- pristine Mo(110), surface Mo atom (bonded to 10 Mo, and to Nb and Cl of the adsorbate; 0.1 Å above the adsorbate-free surface's top heavy atom; one of 4 alike) beside reacted NbCl5 (split into Cl2Nb (on Mo) and 3 × Cl (on Mo)), coverage 0.89 per nm²: PBEsol ΔSCF on r2SCAN+rVV10 geometries (remark: its lab check passed, but had no case like this; other products may be lower) Mo 3d5/2 binding energy (referenced to the Fermi level, calibrated to one measured line) 227.74 eV, Mo 3d5/2 binding energy shift relative to the substrate peak -0.16 eV
- zinc-blende ZnSe in F-43m, vacancy of Se next to a vacancy of Se, in its lowest form at each charge: DFT (r2SCAN) (remark: not checked against measurements) (2+/0) level relative to the valence band maximum 1.04 eV, ∂(ε(+2/0) − E_VBM)/∂P -92 meV/GPa, shift per unit pressure of the (+2/0) trap depth measured from the conduction band edge, EC − ET 158 meV/GPa
- gaseous Y(NH2)(NEtMe)2, name: amidobis(ethylmethylamido)yttrium: G0W0@ωB97X-D3(BJ)//ωB97X-D3(BJ) (remark: not checked against measurements) binding energy of the occupied level numbered 7 from the HOMO, degenerate sets counted once 12.1 eV, binding energy of the occupied level numbered 8 from the HOMO, degenerate sets counted once 12.5 eV, binding energy of the occupied level numbered 9 from the HOMO, degenerate sets counted once 13.2 eV, binding energy of the occupied level numbered 10 from the HOMO, degenerate sets counted once 14.2 eV, binding energy of the occupied level numbered 11 from the HOMO, degenerate sets counted once 14.4 eV, binding energy of the occupied level numbered 12 from the HOMO, degenerate sets counted once 14.9 eV
- cubic CTi in Fm-3m, diffusion of interstitial F, at rest F takes a site of C and pushes that atom out, at the highest saddle for diffusion in three dimensions, F next to 1 C and 3 Ti, host C displaced off the lattice sites: DFT (r2SCAN) energy quantum of the softest of the three localised fluorine vibrations with the host held fixed 42 meV, F vibrational energy ħω (middle of three modes, frozen host lattice) 56 meV, energy of the highest of the three local vibrational modes of F in a frozen host lattice 56 meV
- Na-alloyed KTaO₃ perovskite with 1 Na on the K sublattice per 8 formula units, stress-free: DFT (PBEsol) (remark: not checked against measurements) E_form from 0.875 perovskite-type KTaO₃ and 0.125 perovskite-type NaTaO₃ 12.1 meV per formula unit
- Si dangling bond back-bonded to two Si and one O near the HfSiO₄/Si(001) interface, 0.6 Å into the Si from interface 2, the lower (001) face of Si against HfSiO4, total charge 0, reaction: Si-H → bare Si + H on a nearby anion: r2SCAN + harmonic transition-state theory (remark: one path at one site in one model; only H's modes are counted, with one too many at the saddle; no tunnelling; the same calculation in HSE06 missed its lab check) deuterium kinetic isotope effect (kH/kD) on the forward rate constant at 125 °C 0.8, deuterium kinetic isotope effect (kH/kD) on the forward rate constant at 400 °C 0.9, H/D KIE for the reverse step at 125 °C 1.6, H/D KIE for the reverse step at 400 °C 1.3
- Ge(111) with a single hydrogen atom chemisorbed on each first-layer germanium atom, etch step (*Ge)GeBr3 + HF(g) + H2O(g) → *GeH + GeBr3F(g) + H2O(g) (HF breaking the last Ge-Ge back bond, with H2O as the proton's relay), 1.25 nm² cell: RPBE//r2SCAN+rVV10 (remark: not checked against measurements) co-adsorption energy of the two reactant molecules (negative if bound) -0.27 eV, energy of the separated products relative to the separated reactants -0.09 eV, relative energy of the adsorbed product state (separated reactants = 0) 0.15 eV, total desorption energy of the two gaseous products -0.24 eV
- breaking of the In-O bond by aqueous F⁻ in indium silicate modeled as the cluster In(OH)₂(H₂O)-OSi(OH)₃, 3 further explicit waters, etchant at 1 mol/L, a path on which the metal first binds the new group: r2SCAN-D4/SMD//B3LYP-D4 (remark: this method missed its lab check; the change with temperature is unreliable; the metal has fewer neighbors than in many solids, so may react far more easily than its film; the metal may hold too few waters; ωB97M-V's barriers on metals are below measured ones; forms with a further bridge, which can be much lower, were left out) log10(k_Eyring/s⁻¹) per bond at 80 °C with 1 mol/L etchant 9.4
- W grain boundary diffusion along the Σ9 (221)[1-10] symmetric tilt boundary in fcc Ir: DFT (r2SCAN) (remark: this method missed its lab check) energy change on segregation from the lowest-energy site in bulk Ir (negative if energetically favourable) -0.20 eV
- In-Ga-Zn oxide (amorphous, 3:2:1 metal atomic ratio), Zn atom (bonded to 3 O; to 4 O without the defect; 2.86 Å from the defect) at an O vacancy (charge +2; the missing O was bonded to 1 In, 2 Ga and 1 Zn; nearest metals In at 2.3 Å, Ga at 2.3 Å, Ga at 2.4 Å, Zn at 2.9 Å and Ga at 3.0 Å): DFT (r2SCAN) (remark: not checked against measurements; a learned potential made the glass; without the cell's charged background, about 0.2 eV higher per unit of positive charge; with the core hole its sign may differ) initial-state Zn 1s binding energy relative to the average for zinc in the defect-free film 0.55 eV, defect-induced initial-state shift in the Zn 1s binding energy of the same atom 0.35 eV
- aqueous cleavage of the Ge-Ge bond of GeH3-GeH3 (a cluster model of germanium) by water (helped by H3PO4), 3 further explicit waters, etchant at 1 mol/L, direct path with no adduct: ωB97M-V/SMD//B3LYP-D4 (remark: this method missed its lab check; ωB97M-V's barriers for Ge and SiGe are far above those from measured etch rates) gas-phase electronic term ΔE‡_gas of the Gibbs energy of activation at 25 °C 122.8 kJ/mol, ΔΔG‡_solv (continuum model, 25 °C) 7.9 kJ/mol, zero-point correction to the Gibbs free energy barrier at 25 °C -3.9 kJ/mol, finite-temperature enthalpy correction to the Gibbs free energy barrier (without ZPVE) at 25 °C -0.3 kJ/mol, contribution of the entropy of activation to ΔG‡ at 25 °C (−TΔS‡) 50.6 kJ/mol
- clean Cu₂O(111) surface, surface Cu atom (bonded to 2 H and O, and to Si of the adsorbate; 0.3 Å below the adsorbate-free surface's top heavy atom) beside reacted SiH2(NEt2)2 (split into C8H21N2Si (on Cu and O) and H (on Cu)), coverage 0.81 per nm²: HSE06 ΔSCF on r2SCAN+rVV10 geometries (remark: its lab check passed, but had no case like this; another termination may be more stable; the surface is metastable, as it has a lower form; includes a rearrangement of the slab; its calibration, in a metal, may not carry over; other products may be lower; less sure for a transition metal in a compound) EB(Cu 2p3/2) (adsorbate-free surface E_vac = 0, calibrated to one experimental line) 938.23 eV